Q: What does rev-vdW-DF2 give for the reaction of adsorbed cyclo[C(CHCH3)CHCHCHCH] with adsorbed O to adsorbed cyclo[C(CHCH2)CHCHCHCH] and OH on Ru(10-11) (remark: this method missed its lab check)?
A: The barrier height from the separately adsorbed reactants is 1.20 eV.

Q: What does rev-vdW-DF2 give for the reaction MoCp(CO)2(NO)* + H* → Mo(CO)2(NO)* + CpH* on Mo(110) precovered with 11.4 H per nm² (A = 1.75 nm²) (remark: this method missed its lab check on clean surfaces' barriers; an adsorbed state may be short-lived; only an estimate, as no saddle converged)?
A: The barrier height from the separately adsorbed reactants is 5.19 eV.